At the r2SCAN on r2SCAN+rVV10 geometries level, a Co atom (in C2CoNO3; bonded to N and 2 C, and to N of the surface) of the adsorbed product of the step Co(CO)3(NO) → Co(CO)2(NO)* + CO on β-Si₃N₄(0001) slab terminated by 6.0 NH₂ and 6.0 NH per square nanometer of surface (coverage 0.67 per nm²) (remark: the product may have lower forms; less sure, as electrons probably drifted into a level that the hole pulls down) shows a Bader charge of Co with the core hole (hole charge included) of 0.60 e and a Bader electrons gained by the adsorbate upon core-hole creation (overestimates the charge transfer) of 0.21.
According to r2SCAN meta-GGA, Co migration by the vacancy mechanism in TiSi2 in Cmcm (on Ti's site, paired with a vacancy of Ti, axes a < c < b) has a Bader charge on Co at the saddle point of -1.78 e, a magnetic moment of Co at the transition state of 0 μB, a V_rel (saddle point) of 13.2 Å3, a nearest cobalt-silicon distance at the transition state of 2.11 Å and a nearest cobalt-titanium distance at the transition state of 2.38 Å.